First-principles data

Within PBEsol, Na2SnGeCl6 (R3, No. 146) (remark: doubtful) is found to have a c-axis lattice parameter of 18.71 Å.